Computed values

r2SCAN gives In₇CdK₂ (space group P4̄m2, #115) a ξ_clean (r²SCAN) of 1621 nm, a defect-free London length λL with the r2SCAN functional of 53 nm, a r2SCAN product λ⟨ω²⟩ of EPC constant and mean square phonon frequency of 46 meV², an ω_log (r2SCAN) of 7.5 meV and a clean-limit depairing current density of 2.25 MA/cm².

r2SCAN predicts that orthorhombic NbCaO₃ has a ξ_clean (r²SCAN) of 3171 nm, a defect-free London length λL with the r2SCAN functional of 56 nm, a r2SCAN product λ⟨ω²⟩ of EPC constant and mean square phonon frequency of 654 meV² and an Allen–Dynes logarithmic average frequency of 34.1 meV.

r2SCAN gives Tm4Pd3Ge (space group Pmm2) a ξ_clean (r²SCAN) of 837 nm, a defect-free London length λL with the r2SCAN functional of 66 nm, a r2SCAN product λ⟨ω²⟩ of EPC constant and mean square phonon frequency of 62 meV² and an Allen–Dynes logarithmic average frequency of 9.3 meV.

r2SCAN predicts that Sn₅Ba₃ (space group Cmcm, #63) has a ξ_clean (r²SCAN) of 497 nm, a defect-free London length λL with the r2SCAN functional of 114 nm, an electron–phonon coupling constant times mean square phonon energy of 52.3 meV² and an ω_log (r2SCAN) of 9.0 meV.

r2SCAN predicts that Zr3CBi (space group Cmcm) has a ξ_clean (r²SCAN) of 1340 nm, a defect-free London length λL with the r2SCAN functional of 74 nm, a r2SCAN product λ⟨ω²⟩ of EPC constant and mean square phonon frequency of 268 meV² and an Allen–Dynes logarithmic average frequency of 16.5 meV.

r2SCAN predicts that Er₃Nd₂Te₆ (space group C2/m, #12) has a ξ_clean (r²SCAN) of 2984 nm, a defect-free London length λL with the r2SCAN functional of 62 nm, a r2SCAN product λ⟨ω²⟩ of EPC constant and mean square phonon frequency of 50 meV² and an ω_log (r2SCAN) of 9.5 meV.

r2SCAN predicts that Tb₄Se₅ (space group I4/m, #87) has a ξ_clean (r²SCAN) of 6078 nm, a defect-free London length λL with the r2SCAN functional of 59 nm, a r2SCAN product λ⟨ω²⟩ of EPC constant and mean square phonon frequency of 80 meV² and an ω_log (r2SCAN) of 12.7 meV.

r2SCAN gives Zr2SnC MAX phase (space group P63/mmc) a ξ_clean (r²SCAN) of 5236 nm, a defect-free London length λL with the r2SCAN functional of 47 nm, a r2SCAN product λ⟨ω²⟩ of EPC constant and mean square phonon frequency of 325 meV² and an ω_log (r2SCAN) of 19.8 meV.